When trigonal dititanium carbide in R-3m, no. 166 is calculated with PBE, the N(E) within ~0.2 eV of EF is 0.639 states/eV per atom and the mean Fermi speed is 2.871 10⁵ m/s. We ran PBE on a (110) slab of OsRuB4 in Pmm2, no. 25 (7.3 Å film) and found that its N(E) within ~0.2 eV of EF is 0.300 states/eV per atom. When a (110) slab of AgSe in F-43m, no. 216 (12.4 Å film) is calculated with PBE, the N(E) within ~0.2 eV of EF is 0.919 states/eV per atom. When a (110) film of HfC (about 14 Å thick) is calculated with PBEsol (remark: doubtful), the N(E) within ~0.2 eV of EF is 0.310 states/eV per atom. We ran PBEsol on the (100) surface of InAl6 in C2/m (4.7 Å film) and found that its N(E) within ~0.2 eV of EF is 0.439 states/eV per atom. When a (001) slab of pyrite-type palladium diselenide (6.2 Å film) is calculated with optB86b-vdW, the N(E) within ~0.2 eV of EF is 0.254 states/eV per atom. When the (110) surface of B2 AlRu in Pm-3m (8.5 Å film) is calculated with PBEsol, the N(E) within ~0.2 eV of EF is 0.875 states/eV per atom. When a (001) slab of protactinium dicarbide in I4/mmm, no. 139 (12.2 Å film) is calculated with r2SCAN+SOC, the N(E) within ~0.2 eV of EF is 0.888 states/eV per atom. When a (100) slab of NbMo in Cmmm, no. 65 (8.1 Å film) is calculated with PBEsol, the N(E) within ~0.2 eV of EF is 1.122 states/eV per atom. We ran LDA on a 2D form of RuFeBr6 in R3, no. 146 (2 layers) (remark: doubtful) and found that its N(E) within ~0.2 eV of EF is 1.105 states/eV per atom, its electron spin polarization in an energy window around EF is 18.85 % and its largest on-site spin moment is 3.413 μ_B. When rhombohedral elemental antimony is calculated with PBEsol+SOC (remark: doubtful), the N(E) within ~0.2 eV of EF is 0.083 states/eV per atom. When a (001) slab of titanium(III) nitride (18.9 Å film) is calculated with vdW-DF-C09, the N(E) within ~0.2 eV of EF is 0.393 states/eV per atom. We ran PBEsol on a (101) slab of L10 NiFe (8.1 Å film) and found that its N(E) within ~0.2 eV of EF is 0.910 states/eV per atom, its electron spin polarization in an energy window around EF is -62.02 % and its largest on-site spin moment is 2.759 μ_B. We ran PBEsol on a (110) slab of rock-salt scandium(III) nitride (11.1 Å film) and found that its N(E) within ~0.2 eV of EF is 0.073 states/eV per atom. We ran LDA on the (11-20) surface of Mg2Sn2As3 in R3m (10.1 Å film) and found that its N(E) within ~0.2 eV of EF is 0.160 states/eV per atom. We ran LDA on a (010) slab of VW in Cmmm, no. 65 (11.0 Å film) and found that its N(E) within ~0.2 eV of EF is 0.879 states/eV per atom.